We ran r2SCAN+rVV10 on one In adatom at the triangular-microfaceted B step of the Ir(111) surface (remark: this method missed its lab check on barriers; the program warned about an electronic state) and found that its activation energy for adatom hopping on the upper terrace is 0.082 eV, its energy barrier for hops parallel to the step, at its lower edge is 0.311 eV, its step-descent barrier by hopping, from the upper step edge is 0.162 eV and its Ehrlich–Schwoebel barrier for hopping (step-descent saddle energy minus terrace saddle energy) is 0.047 eV. When a single magnesium adatom at an A-type step, with its square microfacet, on Al(111) is calculated with RPBE (remark: the same calculation in r2SCAN+rVV10 missed its lab check on barriers), the activation energy for adatom hopping on the upper terrace is 0.016 eV, the energy barrier for hops parallel to the step, at its lower edge is 0.195 eV, the step-descent barrier by hopping, from the upper step edge is 0.174 eV, the Ehrlich–Schwoebel barrier for hopping (step-descent saddle energy minus terrace saddle energy) is 0.118 eV, the activation energy for step descent via the exchange mechanism, starting at the upper edge is 0.097 eV and the additional step-edge barrier for exchange descent, taken as descent saddle energy minus terrace saddle energy is 0.041 eV. We ran RPBE on a single Nb adatom at a B step (with a triangular microfacet) of Au(111) (remark: the same calculation in r2SCAN+rVV10 missed its lab check on barriers) and found that its activation energy for adatom hopping on the upper terrace is 0.149 eV. When a single Fe adatom at a close-packed step of Nb(110) is calculated with r2SCAN+rVV10 (remark: this method missed its lab check on barriers; the adatom is metastable, as it's lower once it enters or rearranges the surface; the slab's magnetism may be an artefact), the activation energy for adatom hopping on the upper terrace is 0.274 eV, the energy barrier for hops parallel to the step, at its lower edge is 0.368 eV, the activation energy for step descent via the exchange mechanism, starting at the upper edge is 0.361 eV and the additional step-edge barrier for exchange descent, taken as descent saddle energy minus terrace saddle energy is 0.103 eV. We ran r2SCAN+rVV10 on a single Ta adatom at a B step (with a triangular microfacet) of Pt(111) (remark: this method missed its lab check on barriers; the adatom is metastable, as it's lower once it enters or rearranges the surface; the slab's magnetism may be an artefact) and found that its activation energy for adatom hopping on the upper terrace is 0.170 eV, its energy barrier for hops parallel to the step, at its lower edge is 0.608 eV, its step-descent barrier by hopping, from the upper step edge is 1.180 eV, its Ehrlich–Schwoebel barrier for hopping (step-descent saddle energy minus terrace saddle energy) is 1.255 eV, its activation energy for step descent via the exchange mechanism, starting at the upper edge is 0.078 eV and its additional step-edge barrier for exchange descent, taken as descent saddle energy minus terrace saddle energy is 0.152 eV. When one In adatom at the triangular-microfaceted B step of the Ag(111) surface is calculated with DFT-PBEsol (remark: the same calculation in r2SCAN+rVV10 missed its lab check on barriers), the activation energy for adatom hopping on the upper terrace is 0.049 eV, the energy barrier for hops parallel to the step, at its lower edge is 0.273 eV, the step-descent barrier by hopping, from the upper step edge is 0.327 eV, the Ehrlich–Schwoebel barrier for hopping (step-descent saddle energy minus terrace saddle energy) is 0.271 eV, the activation energy for step descent via the exchange mechanism, starting at the upper edge is 0.108 eV and the additional step-edge barrier for exchange descent, taken as descent saddle energy minus terrace saddle energy is 0.052 eV. When a single Co adatom at a close-packed step of Pd(100) is calculated with r2SCAN+rVV10 (remark: this method missed its lab check on barriers; the slab's magnetism may be an artefact), the activation energy for adatom hopping on the upper terrace is 0.938 eV, the energy barrier for hops parallel to the step, at its lower edge is 0.610 eV, the step-descent barrier by hopping, from the upper step edge is 1.197 eV, the Ehrlich–Schwoebel barrier for hopping (step-descent saddle energy minus terrace saddle energy) is 0.383 eV, the activation energy for step descent via the exchange mechanism, starting at the upper edge is 0.522 eV and the additional step-edge barrier for exchange descent, taken as descent saddle energy minus terrace saddle energy is -0.293 eV. When a single Co adatom at a close-packed step of Ni(100) is calculated with RPBE (remark: the same calculation in r2SCAN+rVV10 missed its lab check on barriers), the activation energy for adatom hopping on the upper terrace is 0.770 eV, the energy barrier for hops parallel to the step, at its lower edge is 0.443 eV, the step-descent barrier by hopping, from the upper step edge is 0.997 eV, the Ehrlich–Schwoebel barrier for hopping (step-descent saddle energy minus terrace saddle energy) is 0.282 eV, the activation energy for step descent via the exchange mechanism, starting at the upper edge is 0.718 eV and the additional step-edge barrier for exchange descent, taken as descent saddle energy minus terrace saddle energy is 0.003 eV. We ran r2SCAN+rVV10 on a single Ta adatom at a B step (with a triangular microfacet) of Zn(0001) (remark: this method missed its lab check on barriers) and found that its activation energy for adatom hopping on the upper terrace is 1.096 eV.